Simulation summary

With VASP (PBEsol with hybrid band edges), we obtain for GaAs with 10^17.5 beryllium dopant atoms per cubic centimetre, synthesized at 550 °C with the anion share set to 0.5 a base-10 logarithm of the hole concentration per cm³ of 17.46, an EA − EV of 0.0202 eV, a log₁₀ of the solute saturation concentration in cm⁻³ of 19.41 and a dopant chemical potential relative to saturation of -0.634 eV.
With our DFT code (r2SCAN), we obtain for GaSe with 10^17.8 beryllium dopant atoms per cubic centimetre, synthesized at 900 °C with the anion share set to 1 a base-10 logarithm of the hole concentration per cm³ of 16.93, a log₁₀ of the solute saturation concentration in cm⁻³ of 18.32 and a dopant chemical potential relative to saturation of -0.188 eV.
With our DFT code (r2SCAN), we obtain for SiC (polytype 4H, dopant Al, dopant concentration 10^19.9/cm³, growth temp. 2000 °C, anion share 1) a base-10 logarithm of the hole concentration per cm³ of 19.25, a log₁₀(compensating charge density/cm⁻³) of 14.78 and a dopant chemical potential relative to saturation of -0.565 eV.
With our DFT code (r2SCAN), we obtain for diamond (C), doped with 10^18.82 cm⁻³ B, grown at 1100 °C with 10^−1 bar of hydrogen, annealed at 700 °C (remark: hydrogen from H2 or its compound with the anion, whichever gives it the lower chemical potential) a base-10 logarithm of the hole concentration per cm³ of 17.59 and a dopant chemical potential relative to saturation of -0.252 eV.
With VASP (PBEsol with hybrid band edges), we obtain for GaP with 10^17 beryllium dopant atoms per cubic centimetre, synthesized at 700 °C with the anion share set to 0.3 a base-10 logarithm of the hole concentration per cm³ of 16.98, a log₁₀ of the solute saturation concentration in cm⁻³ of 19.53 and a dopant chemical potential relative to saturation of -0.700 eV.
Calculations on nitrogen-doped ZnTe with a dopant concentration of 10^20.15 cm⁻³, annealed at 450 °C after growth at 1000 °C, an anion share of 0.2 and a hydrogen partial pressure of 10^−1 bar with VASP (PBEsol) yield a base-10 logarithm of the hole concentration per cm³ of 19.95, a log₁₀ of the solute saturation concentration in cm⁻³ of 18.59 and a dopant chemical potential relative to saturation of 0.627 eV.
With VASP (PBEsol), we obtain for zinc-doped GaAs containing 50 mol% GaP, with a dopant concentration of 10^17.45 cm⁻³, after growth in 10^−1 bar of hydrogen at 550 °C and anion share 0.45 followed by annealing at 550 °C a base-10 logarithm of the hole concentration per cm³ of 17.40 and a dopant chemical potential relative to saturation of -0.765 eV.
Calculations on Si_(1−x)Ge_x (x = 40%) doped with 10^20 cm⁻³ B and grown at 750 °C with VASP (PBEsol with hybrid band edges) yield a base-10 logarithm of the hole concentration per cm³ of 20.00 and a dopant chemical potential relative to saturation of 0.453 eV.